First-principles data

Na<sub>2</sub>AlGaS<sub>4</sub> [I-42m] was studied in GGA-PBEsol, where its shear modulus (Hill average) equals 18.86 GPa, its Young's modulus (Hill average) equals 48.28 GPa, its elastic constant C11 equals 49.51 GPa, its elastic constant C12 equals 31.74 GPa and its elastic constant C13 equals 11.08 GPa.

BaMg2P2 [Fddd] was studied in r²SCAN, where its shear modulus (Hill average) equals 22.50 GPa, its Young's modulus (Hill average) equals 59.24 GPa, its Poisson's ratio (Hill average) equals 0.317, its longitudinal speed of sound in a polycrystal equals 5.077 km/s and its transverse speed of sound in a polycrystal equals 2.631 km/s.

Within GGA-PBEsol, SrPtO<sub>3</sub> [Cmcm] is found to have a shear modulus (Hill average) of 73.17 GPa, a Young's modulus (Hill average) of 190.5 GPa, a Poisson's ratio (Hill average) of 0.302, a longitudinal speed of sound in a polycrystal of 5.368 km/s and a transverse speed of sound in a polycrystal of 2.859 km/s.

CdZnSn<sub>2</sub>As<sub>4</sub> [I-4] was studied in GGA-PBEsol, where its shear modulus (Hill average) equals 27.59 GPa, its Young's modulus (Hill average) equals 71.40 GPa, its elastic constant C11 equals 81.12 GPa, its elastic constant C12 equals 45.88 GPa, its elastic constant C13 equals 45.83 GPa and its elastic constant C33 equals 82.63 GPa.

Within GGA-PBEsol, yttrium vanadate (YVO<sub>4</sub>) [P4/nbm] is found to have a shear modulus (Hill average) of 53.57 GPa, a Young's modulus (Hill average) of 143.8 GPa, an energy relative to the I41/amd structure of 74.58 meV/atom, a Poisson's ratio (Hill average) of 0.342 and a longitudinal speed of sound in a polycrystal of 6.748 km/s. As measured, YVO4 (I41/amd) has a Young's modulus of 133 GPa and a Poisson's ratio of 0.33 (single crystal, Nd-doped).

strontium hexafluorozirconate (SrZrF<sub>6</sub>) [Fm-3m] was studied in GGA-PBEsol, where its shear modulus (Hill average) equals 18.95 GPa, its Young's modulus (Hill average) equals 50.57 GPa, its elastic constant C11 equals 134.3 GPa, its elastic constant C12 equals 9.22 GPa and its elastic constant C44 equals 5.94 GPa.

Within PET-OMAD-S (machine-learned potential), InAlSe<sub>2</sub> [C2/m] is found to have a shear modulus (Hill average) of 12.65 GPa, a Young's modulus (Hill average) of 31.86 GPa, a Poisson's ratio (Hill average) of 0.259, a longitudinal speed of sound in a polycrystal of 2.973 km/s, a transverse speed of sound in a polycrystal of 1.695 km/s and an elastic Debye temperature of 184.1 K.

Within PET-OMat-S (machine-learned potential), ZrTiMoN<sub>3</sub> [P312] is found to have a shear modulus (Hill average) of 143.3 GPa, a Young's modulus (Hill average) of 364.2 GPa, an elastic constant C11 of 402.8 GPa, an elastic constant C12 of 141.7 GPa, an elastic constant C13 of 199.2 GPa and an elastic constant C33 of 540.2 GPa.

CoAg<sub>7</sub> [Fmmm] was studied in EAM (force field), where its shear modulus (Hill average) equals 37.11 GPa, its Young's modulus (Hill average) equals 100.3 GPa, its Poisson's ratio (Hill average) equals 0.351, its longitudinal speed of sound in a polycrystal equals 3.962 km/s, its transverse speed of sound in a polycrystal equals 1.896 km/s and its elastic Debye temperature equals 250.0 K.

Within PET-OMAD-S (machine-learned potential), Ga1 In2 Zr1 [I4/mmm, tetragonal] is found to have a shear modulus (Hill average) of 58.61 GPa, a Young's modulus (Hill average) of 144.5 GPa, an elastic constant C11 of 159.4 GPa, an elastic constant C12 of 84.94 GPa, an elastic constant C13 of 39.21 GPa and an elastic constant C33 of 168.8 GPa.

Within GGA-PBEsol, RbAsS2 [Cc] is found to have a shear modulus (Hill average) of 3.99 GPa, a Young's modulus (Hill average) of 10.73 GPa, a Poisson's ratio (Hill average) of 0.345, a longitudinal speed of sound in a polycrystal of 2.385 km/s and a transverse speed of sound in a polycrystal of 1.159 km/s.

Within SevenNet-l3i5 (machine-learned potential), HgSnSe<sub>2</sub> [P4/mmm] is found to have a shear modulus (Hill average) of 20.75 GPa, a Young's modulus (Hill average) of 54.70 GPa, an elastic constant C11 of 76.52 GPa, an elastic constant C12 of 45.36 GPa, an elastic constant C13 of 28.66 GPa and an elastic constant C33 of 92.12 GPa.

Ba<sub>2</sub>SeH<sub>2</sub> [I4/mmm] was studied in DFT-LDA, where its shear modulus (Hill average) equals 20.99 GPa, its Young's modulus (Hill average) equals 53.95 GPa, its elastic constant C11 equals 87.60 GPa, its elastic constant C12 equals 17.68 GPa and its elastic constant C13 equals 25.62 GPa.

In<sub>7</sub>As<sub>3</sub>Sb<sub>4</sub> [R3m] was studied in GGA-PBEsol, where its shear modulus (Hill average) equals 21.75 GPa, its Young's modulus (Hill average) equals 56.55 GPa, its elastic constant C11 equals 79.61 GPa, its elastic constant C12 equals 33.18 GPa, its elastic constant C13 equals 27.80 GPa and its elastic constant C33 equals 86.95 GPa.

hcp calcium metal was studied in PET-OMAD-S (machine-learned potential), where its shear modulus (Hill average) equals 7.96 GPa, its Young's modulus (Hill average) equals 20.78 GPa, its elastic constant C11 equals 28.63 GPa, its elastic constant C12 equals 16.16 GPa, its elastic constant C13 equals 8.46 GPa and its elastic constant C33 equals 37.51 GPa. Experiment gives Ca (fcc, Fm-3m) a Young's modulus of 20 GPa. Experiment gives Ca (α (A1), Fm-3m) a shear modulus of 7.9 GPa (298 K).

BaSrZnMoO6 [F-43m] was studied in SevenNet-0 (machine-learned potential), where its shear modulus (Hill average) equals 44.17 GPa, its Young's modulus (Hill average) equals 118.2 GPa, its elastic constant C11 equals 164.2 GPa, its elastic constant C12 equals 100.4 GPa, its elastic constant C44 equals 54.91 GPa and its Poisson's ratio (Hill average) equals 0.338.

Ru<sub>5</sub>Ni [P4/mmm] was studied in PET-OMat-S (machine-learned potential), where its shear modulus (Hill average) equals 148.1 GPa, its Young's modulus (Hill average) equals 375.2 GPa, its elastic constant C11 equals 503.8 GPa, its elastic constant C12 equals 99.52 GPa, its elastic constant C13 equals 209.3 GPa and its elastic constant C33 equals 365.0 GPa.

Ba<sub>4</sub>Mg<sub>2</sub>PtAuSn<sub>4</sub> [Imm2] was studied in PET-OMat-S (machine-learned potential), where its shear modulus (Hill average) equals 15.13 GPa, its Young's modulus (Hill average) equals 39.51 GPa, its Poisson's ratio (Hill average) equals 0.306, its longitudinal speed of sound in a polycrystal equals 2.994 km/s, its transverse speed of sound in a polycrystal equals 1.582 km/s and its elastic Debye temperature equals 163.3 K.

Within MACE-MPA-0 (machine-learned potential), Cu<sub>3</sub>YAl<sub>2</sub>O<sub>6</sub> [C2/m] is found to have a shear modulus (Hill average) of 60.00 GPa, a Young's modulus (Hill average) of 157.5 GPa, a highest zone-centre vibration of the computed cell of 709.9 cm⁻¹, a Poisson's ratio (Hill average) of 0.312, a longitudinal speed of sound in a polycrystal of 6.628 km/s and a transverse speed of sound in a polycrystal of 3.464 km/s.

Within SevenNet-0 (machine-learned potential), Cu<sub>3</sub>SbTeS<sub>3</sub> [R3m] is found to have a shear modulus (Hill average) of 7.28 GPa, a Young's modulus (Hill average) of 20.95 GPa, a highest zone-centre vibration of the computed cell of 251.3 cm⁻¹, an energy of mixing from Cu3SbS4 and Cu3SbTe4 in the P-43m structure of 22.52 meV/atom, a Poisson's ratio (Hill average) of 0.439 and a longitudinal speed of sound in a polycrystal of 3.635 km/s.

Within SevenNet-l3i5 (machine-learned potential), SrRuIrO<sub>6</sub> [P312] is found to have a shear modulus (Hill average) of 29.52 GPa, a Young's modulus (Hill average) of 79.14 GPa, an elastic constant C11 of 168.9 GPa, an elastic constant C12 of 97.43 GPa, an elastic constant C13 of 54.21 GPa and an elastic constant C33 of 79.48 GPa.

Within PET-OMAD-S (machine-learned potential), MgPb<sub>2</sub>S<sub>2</sub>Se [I4/mmm] is found to have a shear modulus (Hill average) of 16.71 GPa, a Young's modulus (Hill average) of 45.27 GPa, an elastic constant C11 of 87.21 GPa, an elastic constant C12 of 51.72 GPa, an elastic constant C13 of 19.89 GPa and an elastic constant C33 of 110.2 GPa.

Ba<sub>2</sub>CdO<sub>3</sub> [C2/c] was studied in MACE-MPA-0 (machine-learned potential), where its shear modulus (Hill average) equals 23.51 GPa, its Young's modulus (Hill average) equals 61.58 GPa, its Poisson's ratio (Hill average) equals 0.310, its longitudinal speed of sound in a polycrystal equals 3.796 km/s, its transverse speed of sound in a polycrystal equals 1.993 km/s and its elastic Debye temperature equals 243.1 K.

Within GGA-PBEsol, cadmium carbodiimide (CdCN<sub>2</sub>) [R-3m] is found to have a shear modulus (Hill average) of 24.25 GPa, a Young's modulus (Hill average) of 67.21 GPa, an elastic constant C11 of 119.9 GPa, an elastic constant C12 of 61.43 GPa and an elastic constant C13 of 81.76 GPa.